Computed values

formula & space group & case & functional & remark & log₁₀ solubility of C (C/host atomic ratio) at 100 °C & log₁₀ solubility of C (C/host atomic ratio) at 400 °C & log₁₀ solubility of C (C/host atomic ratio) at 800 °C \\
\hline
Pt & Fm-3m & C trapped at a vacancy, vacancies in equilibrium, under 1 bar each of CH4 and H2, if no compound forms & RPBE on rescaled r2SCAN geometries & not checked against measurements; run without spin, though r2SCAN would give the crystal moments & -33.0 & -15.6 & -7.3 \\
Rh & Fm-3m & interstitial C, under 1 bar each of CH4 and H2, if no compound forms & r2SCAN+rVV10 on rescaled r2SCAN geometries & the same calculation in r2SCAN missed its lab check on heats of solution & -19.7 & -8.6 & -3.2 \\
Ta & Im-3m & C interstitial, CH₄/H₂ atmosphere at 1 bar per gas, in the absence of compound formation & r2SCAN+rVV10 on rescaled r2SCAN geometries & the same calculation in r2SCAN missed its lab check on heats of solution; beyond the dilute limit, so only a formal value & 11.1 & 8.7 & 7.8 \\
AuAl₂ & Fm-3m & C interstitial, CH₄/H₂ atmosphere at 1 bar per gas, in the absence of compound formation & PBEsol on rescaled r2SCAN geometries & not checked against measurements & -51.5 & -26.1 & -14.0 \\
NiAl & Pm-3m & C interstitial, CH₄/H₂ atmosphere at 1 bar per gas, in the absence of compound formation & PBEsol on rescaled r2SCAN geometries & not checked against measurements & -47.5 & -23.8 & -12.6 \\